Calculated properties

crystal, space group, system, method, remark, result, expt.
LaNaO6Ti2, Amm2, under biaxial strain of -1.2% in the (010) plane, GGA-PBEsol, doubtful, hole mass (harmonic mean over directions) 1.226 m_e, -
MgZnBr4, P2/m, -, PBEsol+D3, doubtful, hole mass (harmonic mean over directions) 0.776 m_e, -
Al2O6SrTi, Imm2, -, GGA-PBE, -, hole mass (harmonic mean over directions) 1.269 m_e, -
S2SeY2, P-3m1, -, PBE+D3(BJ), -, hole mass (harmonic mean over directions) 1.341 m_e, -
ordered W0.5Mo0.5SSe, P-3m1, -, GGA-PBEsol, -, hole mass (harmonic mean over directions) 1.103 m_e, -
antifluorite Li2O, -, under 3 GPa, GGA-PBE, -, hole mass (harmonic mean over directions) 1.353 m_e, -
ordered Cd0.5Zn0.5S, P63mc, under biaxial strain of -1% in the (10-10) plane, GLLB-SC, -, hole mass (harmonic mean over directions) 0.541 m_e, -
zinc-blende CdS, F-43m, at 4 GPa, r²SCAN, -, hole mass (harmonic mean over directions) 0.332 m_e, CdS (phase not stated) at ambient pressure: hole mass = 0.8 m_e (weighted average)
CaO8Ta2Zr, C2, -, GGA-PBEsol, -, hole mass (harmonic mean over directions) 1.892 m_e, -
ordered Cd0.75Zn0.25S0.5Se0.5, Pm, "ε_[010] = +0.75%, uniaxial", GGA-PBE, -, "hole mass (harmonic mean over directions) 0.247 m_e; energy relative to the unstrained cell 0.166 meV/atom; uniaxial stress, positive in tension 0.353 GPa", -
ordered BaZr0.5Ti0.5O3, P4/mmm, -, RPBE, doubtful, hole mass (harmonic mean over directions) 1.249 m_e, -
Al2O6SrZr, R32, -, GGA-PBEsol, doubtful, hole mass (harmonic mean over directions) 1.915 m_e, -
orthorhombic Ag2O4S, -, -, GGA-PBEsol, -, hole mass (harmonic mean over directions) 1.169 m_e, -
GaN6Sc5, C2/m, +4.5% [001]/[010] shear strain, GGA-PBE, doubtful: the gap is so narrow that the bands may be inverted, hole mass (harmonic mean over directions) 0.369 m_e, -
Al2HfO6Sr, Imm2, -, PBE+U, doubtful, hole mass (harmonic mean over directions) 1.216 m_e, -
CO2Si2, I-4m2, -, PBE+D3(BJ), doubtful, hole mass (harmonic mean over directions) 1.013 m_e; shear modulus (Hill average) 58.83 GPa; Young's modulus (Hill average) 139.5 GPa; elastic constant C44 23.65 GPa; Poisson's ratio (Hill average) 0.186, -
BrCl2Cu3, I4/mmm, -, GGA-PBEsol, doubtful: the gap is so narrow that the bands may be inverted, hole mass (harmonic mean over directions) 0.626 m_e, -
AlInN3Sc, C2/m, "C2 chemical order, 57% hetero-pairs", mBJ, -, hole mass (harmonic mean over directions) 0.651 m_e, -
ordered Mg0.375Zn0.625S0.5Se0.5, Pm, "ε_[010] = +0.75%, uniaxial", PBE+D3, -, hole mass (harmonic mean over directions) 0.394 m_e, -
YGaO3, C2/m, -, GGA-PBEsol, doubtful, hole mass (harmonic mean over directions) 1.938 m_e, -
Hf2O6PbSr, P-6m2, -, GGA-PBEsol, doubtful, hole mass (harmonic mean over directions) 1.610 m_e, -
ordered SnHf0.5Ti0.5O3, Fm-3m, in the Pb2HfTiO6 lattice, r²SCAN, -, hole mass (harmonic mean over directions) 0.398 m_e, -
tetragonal BaTiO3, P4mm, +1% uniaxial strain along [001], vdW-DF-cx, doubtful, hole mass (harmonic mean over directions) 1.166 m_e, -
BN, -, 2D slab, GGA-PBEsol, -, hole mass (harmonic mean over directions) 0.631 m_e, -
ordered In0.75Al0.25N, C2/m, -, GGA-PBEsol, -, hole mass (harmonic mean over directions) 0.833 m_e, -
Cl9K3Sb2, P321, under biaxial strain of +1.5% in the (0001) plane, GGA-PBEsol, -, "hole mass (harmonic mean over directions) 0.769 m_e; energy relative to the unstrained cell 0.263 meV/atom; mean in-plane stress, positive in tension 0.160 GPa", -
NaLaZr2O6, P4/mmm, -, GGA-PBEsol, doubtful, hole mass (harmonic mean over directions) 1.341 m_e, -
CsI6RbTe, F-43m, "ε_[001] = +1.5%, uniaxial", SCAN, doubtful, hole mass (harmonic mean over directions) 0.778 m_e, -
Ba2SrTi3O9, P-3m1, -, GGA-PBE, doubtful, hole mass (harmonic mean over directions) 1.156 m_e, -
cadmium dolomite (Mg0.5Cd0.5CO3), -, -, GLLB-SC, doubtful, hole mass (harmonic mean over directions) 3.764 m_e, -
C2SiZr, P3m1, -, WC, -, hole mass (harmonic mean over directions) 0.727 m_e, -
WO2Cl2, Pmc21, -, GGA-PBEsol, doubtful, hole mass (harmonic mean over directions) 1.754 m_e, -